At the r²SCAN level, the 6 Ga atoms in amorphous In-Ga-Zn oxide (In:Ga:Zn = 10:1:1) (defect-free, quenched sample 7) (remark: not checked against measurements; a learned potential made the glass) shows a std dev of initial-state ΔBE(Ga 1s) over atomic sites of 0.23 eV, a most negative Ga 1s core-level binding-energy shift from the average (initial-state approximation) of -0.38 eV and a largest upward shift of the Ga 1s core-level binding energy from its site-averaged value (initial-state model) of 0.38 eV.
According to r²SCAN, the 72 Ga atoms in amorphous form of Ga2O3 (defect-free, quenched sample 5) (remark: not checked against measurements; a learned potential made the glass) has a std dev of initial-state ΔBE(Ga 1s) over atomic sites of 0.28 eV, a most negative Ga 1s core-level binding-energy shift from the average (initial-state approximation) of -0.69 eV and a largest upward shift of the Ga 1s core-level binding energy from its site-averaged value (initial-state model) of 0.48 eV.